First-principles data

crystal  case  functional  remark  lower bound on the base-10 logarithm of the uptake rate on W(110) relative to HfO2 at 150 °C  lower bound on the base-10 logarithm of the uptake rate on W(110) relative to HfO2 at 250 °C  upper bound for the uptake rate on W(110) relative to that on HfO2, as log10, at 150 °C  upper bound for the uptake rate on W(110) relative to that on HfO2, as log10, at 250 °C
clean (110) surface of tungsten in comparison with amorphous HfO2 bearing 6.7 OH per square nanometer  initial uptake of tetrakis(dimethylamido)hafnium after the inhibitor hexamethyldisilazane (100 Pa; a full layer wherever it stays), partial pressure of the precursor: 10 Pa  transition-state theory on optB88-vdW//r2SCAN+rVV10 (no better than guessing on published processes)  r2SCAN+rVV10 missed its lab check on sticking probabilities; first steps on ideal surfaces, not a film's selectivity; one patch of a glass that a learned potential made; the limits are for a further step that takes 1 s or no time; this approach missed its lab check on selectivity  -7.1  -5.7  5.2  4.0